At the GGA-PBEsol level, the ReCoSi2 (001) surface in P2_1 (9.3 Å thick layer) shows a density of electronic states g(E) within roughly 0.2 eV on either side of the Fermi level of 0.760 states/eV per atom.
According to r2SCAN+rVV10, Ni substituting for Fe in Fe2TeSO8F2 in C2 (1 in 4) has a calculated ε(lowest unoccupied) − ε(highest occupied) of 0.917 eV.
At the HSE level, K2ReI3Cl3 in Fmm2 shows a maximum local spin moment of 2.671 Bohr magnetons.
At the GGA-PBEsol level, a neutral Na-on-As antisite in NaMnAs in P4/nmm (24-atom cell, from the pure elements) shows a formation enthalpy of 4.07 eV.
At the HSE06@PBE level, a two-dimensional crystal of GaS in R3m (number of layers: 2) shows a valence band maximum below the vacuum level of 6.44 eV. When GaS (P63/mmc) is measured, the ionisation energy is 6.5 eV.
According to GGA-PBE, Ba4Al2TaNbO12 in I4/mmm has an E_f of -2.91 eV/atom.
At the MACE-MPA-0 (machine-learned potential) level, the ordered W0.5Mo0.5Si2 (100) surface in C2/m (7.8 Å thick layer) shows a surface formation energy of 2.31 J/m^2.
According to r2SCAN+D3(BJ), HfSTe in P3m1 has a unit-cell parameter a of 3.789 Å and a c lattice constant of 6.364 Å.